Computed values

Compound, Space group, System, Functional, Remark, Result, experiment
InGa3AlAs5, "R3m, No. 160", -, r²SCAN, without LO-TO splitting, highest optical phonon frequency at Γ 372 cm⁻¹, -
AlHf4N4, "I4/m, No. 87", -, r²SCAN, -, D_calc 11.99 g/cm³; mean distance to the closest neighbouring atom 2.159 Å; unit-cell parameter a 6.996 Å; cell parameter along the c axis 4.509 Å; Al-site bond length averaged over the 4 nearest neighbours 2.134 Å, -
Pd5Mn, "Cmmm, No. 65", -, GGA-PBEsol, without LO-TO splitting, highest optical phonon frequency at Γ 224 cm⁻¹, -
KSrNb2O6, "P4/mmm, No. 123", -, optB88-vdW+U, -, volume 13.1 Å^3/atom, -
KAgSnCl6, "P312, No. 149", -, GGA-PBEsol, without LO-TO splitting, highest optical phonon frequency at Γ 288 cm⁻¹, -
PdAl2Se4, I-42m, -, GGA-PBEsol, -, formation energy from the elements -0.53 eV per atom, -
ScPdAs, "F-43m, No. 216", on the lattice of ScPdSb, PBEsol+DMFT, -, largest long-lived d-shell local moment in the paramagnetic state 0.003 μ_B; largest equal-time local magnetic moment of any d shell 0.757 μ_B, -
Ti3Ni, P4/mmm, -, OFR2, -, electronic density of states near the Fermi level (within about 0.2 eV) 1.121 states/eV per atom; average vF 2.285 10⁵ m/s, -
Ag2InGaSeTe3, P1, at 6 GPa, HISS+SOC, -, theoretical energy band gap 1.60 eV, -
NiAs-type AlP, "P63/mmc, No. 194", -, GGA-PBEsol, -, volume 15.9 Å^3/atom, -
LaNiPdAs2, "I-4m2, No. 119", -, r²SCAN, -, frequency of the lowest Γ-point optical mode (negative values denote imaginary frequencies) -26.59 cm⁻¹, -
Ti2Rh, "I4/mmm, No. 139", -, r²SCAN, -, single-crystal elastic constant C13 120.8 GPa; single-crystal elastic constant C33 250.3 GPa; single-crystal elastic constant C44 101.8 GPa; VRH Poisson's ratio 0.277; longitudinal wave velocity of the polycrystalline aggregate 6.392 km s⁻¹; polycrystalline shear wave velocity 3.549 km s⁻¹, -
NaLiMgSe2, "P3m1, No. 156", -, GGA-PBEsol, -, volume 22.1 Å^3/atom, -
4H-ZnS, -, at 7.5 GPa, DD-RSH-CAM, -, theoretical energy band gap 4.35 eV, "ZnS (4H, P63mc) at ambient pressure: band gap 3.85 eV"
Au2MgSiTe4, "I-4, No. 82", -, HSE, -, theoretical energy band gap 0.93 eV, -
MgCu2S2, "R-3m, No. 166", -, HSE, -, theoretical energy band gap 1.97 eV, -